Calculated properties

| formula | space group | method | remark | computed band gap [eV] |
|---|---|---|---|---|
| Cs2LiTlBr6 | Fm-3m | HSE06 | - | 1.61 |
| KPO3 | Pnma | HSE06 | - | 6.80 |
| La2Au3SnGe4 | P-4m2 | r2SCAN | - | 0.00 |
| NaMnSn2Cl8 | P2/m | HSE06 | - | 0.00 |
| ZrRuRhIn | F-43m | r2SCAN | - | 0.00 |
| BaVSi2O7 | I4/m | HSE06 | - | 4.19 |
| InAlP2Se8 | P222 | r2SCAN+rVV10 | - | 2.00 |
| CaSnGe | P3m1 | HSE06 | - | 0.00 |
| Cs4TeSe | P4/mmm | HSE06 | - | 2.63 |
| RaMn2F6 | P-31m | r2SCAN+U | - | 3.17 |
| Tl2MnIn2Cl6 | C2/m | r2SCAN+U+rVV10 | - | 2.05 |
| FePd6Cu5 | Cmmm | r2SCAN | - | 0.00 |
| MnTa2O6 | P4_2/mnm | HSE06 | - | 3.22 |
| NiPt5Te12 | C2/m | HSE06 | - | 0.00 |
| V4SiSe4 | Pbam | HSE06 | - | 0.00 |
| HfCu6Ga6 | Immm | r2SCAN | - | 0.00 |
| C15H14BrN3O2S | P-1 | HSE06 | - | 3.11 |
| CrNiAs2 | Pnnm | HSE06 | - | 0.00 |
| rhombohedral K2Sn2O3 | - | HSE06 | - | 1.73 |
| C12H10N2O3 | P-1 | r2SCAN+rVV10 | - | 2.14 |
| Fr2AgScBr6 | Fm-3m | HSE06 | - | 4.12 |
| WFe2Pt | P4/mmm | r2SCAN | - | 0.00 |
| K2Sm2NpSe6 | C2/m | HSE06 | 4f levels left out | 2.46 |
| Pb8Te | I4/mmm | r2SCAN | - | 0.00 |
| La2Ni3Sb4 | P-4m2 | r2SCAN | - | 0.00 |
| Ag4CdSi2S7 | Cc | HSE06 | - | 2.38 |
| CePuN2 | R-3m | HSE06 | - | 0.00 |
| Sm2(Se2O5)2(SeO3) | P2_1/c | HSE06 | 4f levels left out | 5.12 |
| YAcF6 | P4_2/m | HSE06 | - | 9.19 |
| Pt5Zn2Ge | Pbam | HSE06 | - | 0.00 |
| C15H13ClN4O4 | P-1 | HSE06 | - | 3.64 |
| NbV2Al | Fm-3m | HSE06 | - | 1.26 |